1. Cr on free-standing pristine 1L 1H-MoS₂ under +4% biaxial strain (tensile), at its adsorption site: r²SCAN+rVV10 (remark: the spin state depends on the k-mesh) Hirshfeld-partitioned spin magnetization on Cr 4.24 μB, total magnetization 4 μB